Calculated properties

crystal  case  theory  remark  result
a-InGaZnO (In:Ga:Zn = 4:1:1)  In atom (bonded to 4 O; to 6 O without the defect; 2.98 Å from the defect) at an O vacancy holding two H (charge 0; as two H on metals; the missing O was bonded to 3 In and 1 Zn; nearest metals In at 2.1 Å, In at 2.1 Å, In at 2.1 Å, In at 3.3 Å and In at 3.8 Å)  HSE06 on r²SCAN geometries  such values missed their lab check, which had only other elements; a learned potential made the glass; includes a lasting rearrangement of the glass; the sign means little, as η is near 1  ¹¹⁵In nuclear quadrupole coupling constant (C_Q) -314 MHz
low-density a-InGaZnO<sub>4</sub> (ρ = 4.75 g/cm³)  In atom (bonded to 5 O and 1 H; to 6 O without the defect; 2.12 Å from the defect) at an O vacancy holding two H (charge +2; as one H on metal and a hydroxyl; the missing O was bonded to 2 In, 1 Ga and 1 Zn; nearest metals Ga at 1.9 Å, In at 2.2 Å, In at 2.6 Å, Zn at 2.6 Å and Zn at 3.5 Å)  r2SCAN meta-GGA  such values missed their lab check, which had only other elements; a learned potential made the glass  ¹¹⁵In nuclear quadrupole coupling constant (C_Q) 336 MHz; EFG asymmetry parameter η 0.61
a-InGaZnO (In:Ga:Zn = 1:2:1)  In atom (bonded to 6 O; 3.55 Å from the defect) at an O vacancy (charge +2; the missing O was bonded to 2 In and 1 Ga; nearest metals In at 2.4 Å, Ga at 2.6 Å, Ga at 2.8 Å, In at 3.0 Å and Ga at 3.2 Å)  r2SCAN meta-GGA  such values missed their lab check, which had only other elements; a learned potential made the glass  ¹¹⁵In nuclear quadrupole coupling constant (C_Q) -141 MHz; EFG asymmetry parameter η 0.55
amorphous indium gallium oxide with an atomic In:Ga ratio of 3:1  In atom (bonded to 5 O at 2.05 to 2.23 Å), defect-free, quenched sample 1  LAK on r²SCAN geometries  such values missed their lab check, which had only other elements; a learned potential made the glass; the sign means little, as η is near 1  ¹¹⁵In nuclear quadrupole coupling constant (C_Q) 118 MHz
amorphous indium zinc oxide with an atomic In:Zn ratio of 1:1  In atom (with a share of the trapped electrons; neighbours O at 2.05, 2.18 and 2.22 Å; nearest metal In at 2.95 Å; 3.88 Å from the defect) at interstitial H (charge -1; as a hydroxyl; nearest metals In at 2.6 Å, In at 2.6 Å, Zn at 2.7 Å, In at 2.7 Å and In at 2.9 Å)  HSE06 on r²SCAN geometries  such values missed their lab check, which had only other elements; a learned potential made the glass; it may ionize in a larger cell; metals trap two of the electrons, and in HSE06 such forms are almost never as stable as charge +1  ¹¹⁵In nuclear quadrupole coupling constant (C_Q) 258 MHz; EFG asymmetry parameter η 0.60
a-InGaZnO (In:Ga:Zn = 3:1:2)  In atom (bonded to 6 O; 2.90 Å from the defect) at interstitial H (charge +1; as a hydroxyl; nearest metals Zn at 2.2 Å, Ga at 2.5 Å, In at 2.6 Å, In at 2.9 Å and In at 2.9 Å)  HSE06 on r²SCAN geometries  such values missed their lab check, which had only other elements; a learned potential made the glass  ¹¹⁵In nuclear quadrupole coupling constant (C_Q) -293 MHz
a-InGaZnO (In:Ga:Zn = 3:2:1)  In atom (bonded to 6 O; 2.71 Å from the defect) at an O vacancy holding two H (charge +2; as one H on metal and a hydroxyl; the missing O was bonded to 2 In and 1 Zn; nearest metals In at 1.9 Å, Zn at 2.3 Å, In at 2.6 Å, Ga at 2.9 Å and Ga at 3.3 Å)  HSE06 on r²SCAN geometries  such values missed their lab check, which had only other elements; a learned potential made the glass  ¹¹⁵In nuclear quadrupole coupling constant (C_Q) -314 MHz
amorphous In-Ga-Zn oxide (In:Ga:Zn = 2:1:1)  In atom (with a share of the trapped electrons; neighbours O at 2.06, 2.08 and 2.18 Å; nearest metal In at 2.81 Å; 1.26 Å from the defect) at an O vacancy (charge 0; the missing O was bonded to 2 In and 2 Zn; nearest metals In at 1.3 Å, In at 1.8 Å, Zn at 2.3 Å, Zn at 2.7 Å and Ga at 3.5 Å)  LAK on r²SCAN geometries  such values missed their lab check, which had only other elements; a learned potential made the glass; includes a lasting rearrangement of the glass; the sign means little, as η is near 1  ¹¹⁵In nuclear quadrupole coupling constant (C_Q) -262 MHz; EFG asymmetry parameter η 0.98